Calculated properties

## Li7Sc7Al6 in P4/mmm
DFT (PBEsol) results
volume per atom: 19.3 Å³ per atom

## Na3As-type sodium antimonide
r²SCAN+rVV10 with independent particles and r²SCAN+rVV10's gap, where absorption reaches 1 per μm results
photon energy at which the absorption coefficient reaches 1 μm⁻¹: 1.07 eV

## CaAu in Cmcm
r2SCAN meta-GGA results
crystal density: 7.81 g cm⁻³
energy relative to the most stable decomposition products: -43 meV/atom
cohesive energy of the solid: 3.60 eV atom⁻¹
DOS at the Fermi level: 0.63 per eV per atom

## Li2HgS2 in P-4m2
r²SCAN+rVV10 results
E_f: -0.92 eV atom⁻¹